crystal; space group; system; functional; remark; result
Cs2AgAuTe2; P-6m2; -; LDA+SOC; -; "Hill shear modulus 15.17 GPa; modulus of elasticity (Hill average) 39.66 GPa; C11 75.79 GPa; C12 48.02 GPa; C13 14.66 GPa; C33 37.92 GPa"
Sr2Cu2Cr2TeS5; Pm; -; DFT-r2SCAN; -; "Hill shear modulus 33.75 GPa; modulus of elasticity (Hill average) 85.54 GPa; largest single-site spin moment (m_max) 3.022 μB; Poisson's ratio (Voigt–Reuss–Hill average) 0.267; polycrystalline longitudinal elastic wave velocity vl 4.789 km s⁻¹; S-wave velocity of the polycrystalline material 2.698 km s⁻¹"
CdGeCl6; R-3; -; DFT-PBEsol; -; "Hill shear modulus 16.26 GPa; modulus of elasticity (Hill average) 41.29 GPa; C11 45.47 GPa; C12 13.99 GPa; C13 23.03 GPa"
ZrRu6Si5; Cmmm; -; PET-OMat-S (machine-learned potential); -; "Hill shear modulus 96.50 GPa; modulus of elasticity (Hill average) 254.3 GPa; Poisson's ratio (Voigt–Reuss–Hill average) 0.318; polycrystalline longitudinal elastic wave velocity vl 6.465 km s⁻¹; S-wave velocity of the polycrystalline material 3.342 km s⁻¹; elastic Debye temperature θD 468.7 K"
CoNi2InSb; P3m1, trigonal; fixed PdNi2InSb cell; PET-OMat-S (machine-learned potential); -; "Hill shear modulus 37.80 GPa; modulus of elasticity (Hill average) 97.98 GPa; C11 138.5 GPa; C12 81.50 GPa; C13 36.24 GPa; C33 140.7 GPa"
Mn3Fe2Ni; P3m1; -; PET-OMat-S (machine-learned potential); -; "Hill shear modulus 82.35 GPa; modulus of elasticity (Hill average) 191.7 GPa; C11 244.2 GPa; C12 52.52 GPa; C13 -4.43 GPa; C33 279.8 GPa"
La5LuSb6; C2/m, monoclinic; -; PET-MAD-S 1.6 (machine-learned potential); -; "Hill shear modulus 27.98 GPa; modulus of elasticity (Hill average) 70.63 GPa; Poisson's ratio (Voigt–Reuss–Hill average) 0.262; polycrystalline longitudinal elastic wave velocity vl 3.636 km s⁻¹; S-wave velocity of the polycrystalline material 2.065 km s⁻¹; elastic Debye temperature θD 211.5 K"
TlSbF4; C2, monoclinic; -; SevenNet-0 (machine-learned potential); doubtful: it relaxed to a cell whose proportions differ from the given one's by over 8%; "Hill shear modulus 5.59 GPa; modulus of elasticity (Hill average) 14.53 GPa; Poisson's ratio (Voigt–Reuss–Hill average) 0.298; polycrystalline longitudinal elastic wave velocity vl 1.930 km s⁻¹; S-wave velocity of the polycrystalline material 1.035 km s⁻¹; elastic Debye temperature θD 124.1 K"
Au4SnSb; P4mm, tetragonal; -; SevenNet-l3i5 (machine-learned potential); doubtful: it relaxed to a cell whose proportions differ from the given one's by over 8%; "Hill shear modulus 5.40 GPa; modulus of elasticity (Hill average) 15.89 GPa; C11 102.3 GPa; C12 87.75 GPa; C13 89.36 GPa; C33 103.5 GPa"
BaZnGa2Ge; F222, orthorhombic; atomic ordering with F222 symmetry; PET-OMat-S (machine-learned potential); -; "Hill shear modulus 23.93 GPa; modulus of elasticity (Hill average) 61.19 GPa; maximum phonon frequency at Γ (simulation cell) 189.4 cm^-1; energy relative to the ordered I-4m2 structure 1.227 meV atom⁻¹; Poisson's ratio (Voigt–Reuss–Hill average) 0.279; polycrystalline longitudinal elastic wave velocity vl 3.616 km s⁻¹"
Y2Co2In; P4/mbm, tetragonal; -; PET-OMat-S (machine-learned potential); -; "Hill shear modulus 36.46 GPa; modulus of elasticity (Hill average) 94.39 GPa; C11 115.1 GPa; C12 42.48 GPa; C13 66.66 GPa; C33 110.8 GPa"
CrRuIrGa; R3m; -; PET-OMat-S (machine-learned potential); -; "Hill shear modulus 110.3 GPa; modulus of elasticity (Hill average) 286.0 GPa; C11 397.1 GPa; C12 161.0 GPa; C13 141.6 GPa; C33 418.0 GPa"